Task: estimate the r2SCAN result for an Sr atom dissolved interstitially in amorphous Si<sub>2</sub>N<sub>2</sub>O (charge state q = 0, lowest-energy site per supercell, averaged over supercells) (remark: not checked against measurements; a learned potential made the glass; the guest binds to a flaw of the glass in some cells; the glass settled further in some cells).
Answer: solution energy with respect to elemental bulk Sr -1.99 eV and solution energy relative to a free strontium atom -3.82 eV

Q: What does HSE06 (relaxed in HSE06) + transition-state theory with r2SCAN prefactors give for interstitial F in non-crystalline Ga-Zn oxide of metal ratio Ga:Zn = 1:5 (site-averaged) (remark: a learned potential made the glass; not checked against measurements; a lower hop is often missed; one hop doesn't show how mobile it is)?
A: The log10 of the F hopping rate in s⁻¹ over the lowest barrier, charge state -1, at 100 °C is 1.7, the log10 of the F hopping rate in s⁻¹ over the lowest barrier, charge state -1, at 250 °C is 4.8 and the log10 of the F hopping rate in s⁻¹ over the lowest barrier, charge state -1, at 400 °C is 6.5.

Task: estimate the r2SCAN+rVV10 result for clean RuO<sub>2</sub>(110) with adsorbed Mo(C<sub>6</sub>H<sub>6</sub>)<sub>2</sub> (non-dissociative adsorption, θ = 0.85 nm⁻²) (remark: partly dissociated, with a bond stretched by over 18%; the slab's magnetism is unchecked; the slab's magnetism is probably much exaggerated; at best metastable, as a reacted form is lower in r2SCAN+rVV10).
Answer: shortest bond length between an Mo atom of the adsorbate and an Ru atom of the surface 2.41 angstrom, largest Mo-C bond length change upon adsorption 1.624 angstrom and largest C-C bond length change, adsorbed minus free molecule -0.041 angstrom

Q: What does r2SCAN give for an O atom (neighbours In at 2.02 Å (which has 5 O), In at 2.05 Å (5 O), Zn at 2.09 Å (5 O), Zn at 2.33 Å (5 O); 2.54 Å from the defect) at an O vacancy (charge +2; the missing O was bonded to 3 In and 1 Zn; nearest metals Zn at 1.8 Å, In at 2.5 Å, In at 2.7 Å, In at 2.7 Å and Zn at 3.0 Å) in amorphous In-Zn oxide (In:Zn = 1:1) (remark: such values missed their lab check; a learned potential made the glass; includes a lasting rearrangement of the glass)?
A: The ¹⁷O quadrupolar coupling constant C_Q is 2.77 MHz and the η<sub>Q</sub> is 0.64.

Q: What does RPBE on r2SCAN+rVV10 geometries give for an MFM capacitor of tetragonal (P4mm) KNbO<sub>3</sub> (001) with its TiN(001) top and bottom electrodes shorted (17 cation planes thick, ending in KO, rock-salt TiN strained to fit the film, started as one domain, polarity named as it started) (remark: not checked against measurements; the electrode is strained by up to 6.0%; the film split into two opposed domains, so its polarization and field are only means; carriers spilled into the film in r2SCAN+rVV10, so barriers and fields reflect a pinned band edge, not the interface; rough, as the potential in the film isn't linear)?
A: The E<sub>⊥</sub> in the film (normal to the film plane, negative if opposing P) is 0.0 MV/cm.

Task: estimate the HSE06 on r2SCAN geometries result for an O atom (bonded to 1 In, 1 Ga and 1 Zn; 3.03 Å from the defect) at an O vacancy holding two H (charge +2; as one H on metal and a hydroxyl; the missing O was bonded to 1 In, 1 Ga and 2 Zn; nearest metals Ga at 1.9 Å, Zn at 2.0 Å, In at 2.6 Å, Ga at 3.3 Å and Zn at 3.5 Å) in amorphous multicomponent oxide with In, Ga and Zn cations in a mole ratio of 1:1:4 (remark: such values missed their lab check; a learned potential made the glass; the structure isn't a minimum in HSE06; the sign means little, as η is near 1).
Answer: ¹⁷O quadrupolar coupling constant C_Q -4.76 MHz

Q: What does PBEsol give for Hf on Ga's site in zinc-blende GaSb (F-43m) (charge +1) (remark: the host's gap nearly or wholly closes in this functional)?
A: The Hf–Sb bond-stretching stiffness for each of the 4 Sb atoms closest to Hf is 7.2 eV/Å².

Q: What does PBEsol + harmonic transition-state theory on rescaled r2SCAN geometries and vibrations give for Br migration by the interstitial mechanism in TaN (P-6m2) (at rest Br takes a site of N and pushes that atom out, in the fastest direction, along [001]) (remark: not checked against measurements; the small cell strains the interstitial, raising its energy; the small cell strains the saddle, raising its energy; a lower path may have been missed; most of the impurity would be trapped at vacancies, so a measured diffusivity would be lower; reaching this path from the most stable site may cost more)?
A: The base-10 logarithm of the diffusivity D (m²/s) at 100 °C is -78.2, the base-10 logarithm of the diffusivity D (m²/s) at 400 °C is -46.5, the base-10 logarithm of the diffusivity D (m²/s) at 800 °C is -31.9, the diffusion activation energy Q (from the slope of the Arrhenius plot at 400 °C) is 5.26 eV and the base-10 logarithm of the Arrhenius prefactor for diffusion in m²/s at 400 °C is -7.2.

Task: estimate the PBE0-D3(BJ) on r2SCAN+rVV10 geometries result for the reaction Si-O + HCl → Si-Cl + H-O of one molecule with one Si-O bond in amorphous MgSiO3 (at one 1.62 Å bond picked for a low product, with the attacked Si bonded to 4 O, and the leaving O to 1 Si and 2 Mg at angles of 93° and 145° to the bond) (remark: the same calculation in r2SCAN+rVV10 missed its lab check on reaction energies; a learned potential made the glass; other bonds change too; the search is unsure in glasses with a metal; the molecule splits at another bond first).
Answer: Δ<sub>r</sub>E relative to the infinitely separated molecule and glass, negative if exoergic 0.10 eV

Q: What does r2SCAN give for an O atom (bonded to 4 In; to 3 In without the defect; 2.72 Å from the defect) at an O vacancy with one H 3.3 Å away (charge -1; as H on metal; the missing O was bonded to 3 In; the metals nearest to the vacant site are In at 1.4 Å, In at 1.9 Å, In at 2.3 Å, In at 3.1 Å and In at 3.8 Å) in am-In<sub>2</sub>O<sub>3</sub> (remark: such values missed their lab check; a learned potential made the glass; metals trap two of the electrons, and in HSE06 such forms are almost never as stable as charge +1)?
A: The ¹⁷O quadrupolar coupling constant C_Q is 3.72 MHz and the η<sub>Q</sub> is 0.52.

Q: What does DD-PBE0 on HSE06 geometries give for substitutional N on the O site paired with substitutional Ga on the Zr site (N<sub>O</sub>–Ga<sub>Zr</sub>) in monoclinic ZrO<sub>2</sub> (#14) (charge -1, spin 1/2, on the O site with 3 Zr at a mean 2.09 Å, about C1 symmetry, nucleus: N with 1 Ga at 1.98 Å and 2 Zr at 2.20 to 2.21 Å, part of the defect and with the most spin) (remark: this charge is never the stable one)?
A: The isotropic hyperfine parameter A<sub>iso</sub> of ¹⁴N is 20.9 MHz, the ¹⁴N dipolar HFCC A<sub>dip</sub> (A∥ = A<sub>iso</sub> + 2A_dip) is 37.9 MHz, the ¹⁴N nuclear quadrupole coupling constant is 5.74 MHz and the ∫(ρ↑ − ρ↓) dV over the atom's Voronoi cell is 0.886 electrons.

Q: What does G0W0@ωB97X-D3(BJ)//ωB97X-D3(BJ) give for gaseous BMe2(NC4H8) (name: dimethyl(pyrrolidino)borane)?
A: The binding energy of occupied level 13, counted from the highest, with levels of like energy grouped is 17.3 eV, the binding energy of occupied level 14, counted from the highest, with levels of like energy grouped is 19.5 eV and the binding energy of occupied level 15, counted from the highest, with levels of like energy grouped is 19.6 eV.

Q: What does rev-vdW-DF2 with HSE06 band edges give for substitutional Pb on the Al site (Pb<sub>Al</sub>) in Ga<sub>7</sub>AlAs<sub>8</sub> (#216) (chemically ordered alloy, elemental reservoirs (Δμ<sub>i</sub> = 0 for all species)) (remark: not checked against measurements)?
A: The energy of defect formation with the Fermi level at the gap centre is 2.10 eV and the preferred defect charge q with the electron chemical potential at mid-gap is 1 e.

Q: What does r2SCAN+rVV10//rev-vdW-DF2 give for the reaction Zr(N(CH3)2)3(Cp)* → Zr(N(CH3)2)2(Cp)* + N(CH3)2* on Al-terminated D023-ZrAl3(110) (remark: the same calculation in rev-vdW-DF2 missed its lab check)?
A: The energy barrier for the surface reaction from the adsorbed initial state is 0.20 eV and the E<sub>TS</sub> relative to the gas-phase reactant is -1.63 eV.

Task: estimate the HSE06 (relaxed in HSE06) result for an O vacancy in amorphous In-Hf-Zn oxide (In:Hf:Zn = 3:1:2) (mean over sites) (remark: a learned potential made the glass; not checked against measurements).
Answer: minimum activation energy for a single vacancy jump, charge state +2 0.54 eV

Q: What does r2SCAN+rVV10 give for an MFM capacitor at V = 0 (film: Pca21 Hf<sub>0.5</sub>Zr<sub>0.5</sub>O<sub>2</sub> (001), both electrodes: TiN (111) with Ti termination) (8 cation planes thick, ordered alloy, rock-salt TiN strained to fit the film, single domain, polarization counted from cubic fluorite, with Ge in place of all the outermost cations at its top interface, polarized away from the top interface) (remark: not checked against measurements; an interface reacted; the film became distorted at an interface)?
A: The zero-field out-of-plane polarisation of the structure at the film centre, referenced to the cubic fluorite phase is 32.8 μC cm⁻², the D at the film center is 27.8 μC cm⁻² and the through-thickness strain in the middle of the film relative to bulk strained to the same in-plane lattice is 0.5 %.